At the DFT (r2SCAN) level, W solute at the (10-11)[1-210] symmetrical tilt grain boundary in hcp Ru (solute coverage of one atom per 0.66 nm²) (remark: not checked against measurements) shows a free-surface segregation energy from a substitutional site in bulk Ru (negative if bound) (solute at its most stable site on either fracture surface) of -0.30 eV.